Computed values

AuPt in P6$_3$/mmc, (10-10) slab, 14.5 Å thick film | HISS | work function: 5.55 eV
V2AlN in P63/mmc | r2SCAN+D3(BJ) | calculated band gap: 0.00 eV
ordered In$_{0.25}$Ga$_{0.75}$Se$_{0.5}$S$_{0.5}$ in P-3m1 | HSE06+D3(BJ) | calculated widest gap near the Fermi level: 1.883 eV | calculated gap between filled and empty levels: 1.883 eV
AgPtLa$_2$Mg$_4$ in Amm2, neutral v$_{\mathrm{La}}$ center (next to 3 Ag and 10 Mg), 32-atom supercell | EV93 | density of states within about 0.4 eV of the Fermi level: 0.601 states/eV per atom
SrZn4Si3 in P4/mmm, Zr substituting for Sr, 1 in 4 | GGA-PBEsol | substitution energy: 2.00 eV
ordered SrPtAl$_{0.5}$Ga$_{1.5}$Si in C2 | PET-OMat-S (machine-learned potential) | shear modulus (Hill average): 35.43 GPa | Young's modulus (Hill average): 92.62 GPa | highest zone-centre vibration of the computed cell: 324.2 cm⁻¹ | energy of mixing from SrPtAl2Si and SrPtGa2Si in the I4mm structure: 2.185 meV/atom | Poisson's ratio (Hill average): 0.307 | longitudinal speed of sound in a polycrystal: 4.245 km/s
nickel monosilicide in Pmmn, C$_{\mathrm{Si}}$ center, 1 in every 16 substituted | r²SCAN | substitution energy: 3.56 eV
SnZrS$_3$Se in Cm | rVV10 | lowest optical phonon at the zone centre (negative if imaginary): 38.93 cm⁻¹
Pd$_2$MgCa$_2$ in Immm, (100) slab, 6.5 Å thick film | vdW-DF-cx | work function: 2.82 eV
ordered Ta$_{0.5}$Nb$_{0.5}$C in R3m, S$_{\mathrm{C}}$ center (site 5 of 8), S doping level: 12.5% | HISS | density of states within about 0.4 eV of the Fermi level: 0.260 states/eV per atom
MoTi$_4$N$_4$ in I4/m, (100) slab, 13.2 Å thick film | vdW-DF-cx | calculated band gap: 0.00 eV
Pt$_5$CrP in P4/mmm, Sb$_{\mathrm{Cr}}$ center, 1 in every 4 substituted | MACE-MPA-0 (machine-learned potential) | substitution energy: 0.10 eV